DFT results

Na2ScBr5 (Cmcm) was studied in r2SCAN+rVV10, where its cell volume per atom equals 31.8 Å³ per atom.
InTiVF6 (C2/c) was studied in r2SCAN+U, where its minimum Ti–F interatomic distance equals 1.98 Å, its minimum V–F interatomic distance equals 2.08 Å and its minimum In–F interatomic distance equals 2.73 Å.
YAlGeO5 (C2/c) was studied in r2SCAN shifted to the HSE06 gap, where its 589 nm refractive index along an indicatrix axis inclined at 9° to a equals 1.81, its refractive index at 589 nm approximately along c* equals 1.85 and its refractive index along the b axis at 589 nm equals 1.90.
lead bismuth niobate (Cmc21) was studied in r2SCAN, where its Pugh's ratio B/G equals 1.57, its speed of sound (longitudinal) equals 3.89 km s⁻¹, its shear sound velocity equals 2.28 km s⁻¹, its average speed of sound equals 2.53 km s⁻¹, its Debye temp. equals 312 K and its κ_min equals 0.81 W/(m K).
Within r2SCAN, MnPtPaO6 (C2/c) is found to have a me* of 1.60 mₑ.
Sr2ScTeO6 (R-3) was studied in r2SCAN, where its Re εr at 633 nm wavelength equals 3.4 and its imaginary dielectric function ε2(633 nm) equals 0.07.
Cu3Ag4 (I4/mmm) was studied in r2SCAN, where its interband part of Im ε(ω) at a photon energy of 3 eV equals 5.0 and its interband part of Im ε(ω) at a photon energy of 5 eV equals 4.2.
Within r2SCAN, Sc6PtZn5 (Cmmm) is found to have a Fermi-level DOS including spin-orbit effects of 0.63 per eV per atom and a cohesion energy calculated with SO coupling of 3.62 eV atom⁻¹.
K2Zn6O7 (P42/mnm) was studied in r2SCAN, where its number of 3p electrons per potassium atom in filled states equals 6.0, its centre of gravity of the occupied K 3p states with respect to the top of the valence band equals -12.81 eV, its number of 3d electrons per zinc atom in filled states equals 9.9, its centre of gravity of the occupied Zn 3d states with respect to the top of the valence band equals -5.19 eV, its number of 2p electrons per oxygen atom in filled states equals 5.4 and its centre of gravity of the occupied O 2p states with respect to the top of the valence band equals -2.97 eV.
Within r2SCAN, Y6In2O (Fm-3m) is found to have an Y 4d PDOS at EF (states/eV/Y atom) of 0.91, an In 5s PDOS at EF (states/eV/In atom) of 0.004, an In 5p PDOS at EF (states/eV/In atom) of 0.14 and an O 2p PDOS at EF (states/eV/O atom) of 0.086.
Sr2MnPt2 (Immm) was studied in r2SCAN, where its d ln M/d ln V equals 0.27 and its bulk modulus equals 67.6 GPa.
YAu2Ga (P63/mmc) was studied in r2SCAN, where its interband part of Im ε(ω) at a photon energy of 3 eV equals 11 and its interband part of Im ε(ω) at a photon energy of 5 eV equals 8.2.
Within r2SCAN, Pd7AuGa2 (I4/mmm) is found to have an electronic density of states at the Fermi level N(EF) of 0.36 per eV per atom.
Within r2SCAN, LaCoNiSi2 (I-4m2) is found to have a d ln M/d ln V of 0.72 and a bulk modulus of 120 GPa.
DyTmAg2Te4 (Cmm2) was studied in r2SCAN+rVV10 shifted to the HSE06 gap, where its n (E ∥ a, λ = 589 nm) equals 3.77, its refractive index along the b axis at 589 nm equals 3.77 and its n (E ∥ c, λ = 589 nm) equals 3.70.
Mg3PdPt2In3 (P-62m) was studied in r2SCAN, where its unscreened plasma frequency equals 5.23 eV, its root-mean-square Fermi velocity equals 8.32 ×10⁵ m/s, its ρ0λ product equals 16.1 ×10⁻¹⁶ Ω m², its lowest plasma frequency ωp equals 4.56 eV, its maximum plasma frequency equals 5.54 eV and its ρλ product along the best axis equals 15.3 ×10⁻¹⁶ Ω m².